| compound | symmetry | case | theory | remark | result |
|---|---|---|---|---|---|
| β-FeBiO3 (100) | - | 8.3 Å film | HSE | not the ground state | total magnetic moment per atom 1.00 μB per atom |
| Cd2GeSe4 | I-42m | - | r²SCAN+rVV10 | - | harmonic average of the effective mass of holes over crystal directions 0.754 m_e |
| AgAu8 (110) | I4/mmm | 18.3 Å film | GGA-PBEsol | - | WF 5.17 eV |
| ordered GaAs0.25Sb0.75 | Cm | neutral Va(As) (site 1 of 2), 32-atom cell, from the pure elements | DFT-LDA | doubtful: it includes the strain energy of another functional's geometry | defect formation energy 3.02 eV |
| Sn2Pb4Te3Se3 | C2/m | - | PET-OMAD-S (machine-learned potential) | - | polycrystalline shear wave velocity 1.643 km/s; θ_D^el 175.6 K |
| In3Se4 | P-43m | - | r²SCAN | - | density of states within about 0.4 eV of the Fermi energy 0.327 states/eV per atom; Hill-averaged shear modulus G_H 2.97 GPa; E_Hill 8.61 GPa; stiffness matrix element C11 30.24 GPa; stiffness matrix element C12 27.14 GPa; stiffness matrix element C44 4.58 GPa |
| Zr4IrPt | P4/mcc | - | PET-MAD-S 1.6 (machine-learned potential) | - | K_0 127 GPa |
| HgZn2S2Se | R3m | - | GGA-PBEsol | without LO-TO splitting | highest phonon wavenumber at q = 0 (without LO–TO splitting) 314 cm^-1 |
| Ti2HfO | - | (100)-oriented film, about 9 Å thick (on the ordered crystal's own axes) | GGA-PBEsol | - | density of states within about 0.2 eV of the Fermi energy 0.880 states/eV per atom |
| chalcopyrite AlCuS2 | I-42d | Bi(Cu), 1 in 8 | r²SCAN | - | lattice constant a 5.370 angstrom; unit-cell parameter c 10.61 angstrom; average nearest-neighbor distance at the 4-coordinate dopant site 2.748 angstrom; relative variation of the volume per atom 4.111 % |
| TiCo2NiSi2 | Pmn21 | neutral Co vacancy (4-fold site), 24-atom cell | r²SCAN | - | density of states within about 0.4 eV of the Fermi energy 0.664 states/eV per atom |
| CoAuS2 | P2/c | - | DFT-LDA | doubtful: it includes the strain energy of another functional's geometry | E_f -0.42 eV/atom |
| CsSbF4 (100) | C2 | 15.1 Å film | mBEEF | - | ionization potential 7.20 eV |
| Ba4GeBr4 (110) | C2/m | 13.5 Å film | HSE | - | calculated E_gap 1.01 eV |
| GaScY6N8 | R-3m | neutral Va(Y) (site 2 of 3), 48-atom cell | optPBE-vdW | doubtful: the moment doesn't fit the electron count, so bands are partly filled on this k-mesh | calculated max. energy gap near E_F 0.674 eV; calculated E_LUMO − E_HOMO 0.000 eV |
| SrMgGa4 | P-6m2 | (11-20) surface, 11.0 Å film | r²SCAN+D3(BJ) | - | density of states within about 0.2 eV of the Fermi energy 0.411 states/eV per atom |
| PdCoZr4 | P4/mcc | - | GGA-PBEsol | - | K_0 132 GPa |
| In2Si2TeS5 | - | two-dimensional structure | r²SCAN | - | average electron effective mass 0.60 m_e |
| MnSeF | P3m1 | two-dimensional structure, 2 layers | r²SCAN | - | density of states within about 0.2 eV of the Fermi energy 0.315 states/eV per atom; spin polarisation in the vicinity of the Fermi level 99.99 %; max. atomic spin moment m_s 4.008 μB |
| Pt4PdCu4 | I4/mmm | - | r²SCAN | - | lattice constant a 8.003 angstrom; unit-cell parameter c 3.862 angstrom; calculated density 15.32 g/cc; mean distance to the closest neighbouring atom 2.614 angstrom; shortest interatomic distance 2.561 angstrom |
| Al3In3PAs5 | Pm | Si(Al) (next to 3 As and 1 P), 1 in 6 | DD-PBE0 | doubtful | total magnetization of the cell 0.250 μB; max. atomic spin moment m_s 0.037 μB |
| Al2Ga2PSb3 | Pmm2 | - | HSEsol | - | calculated E_gap 0.78 eV |
| alpha-quartz GeO2 | P3_121 | Cd(Ge), 16.7% Cd | MN15-L | - | total magnetization of the cell 2 μB; max. atomic spin moment m_s 0.488 μB |
| SnZnCoO4 | Imma | - | r²SCAN | - | lattice constant a 5.960 angstrom; b 6.231 angstrom; unit-cell parameter c 8.691 angstrom |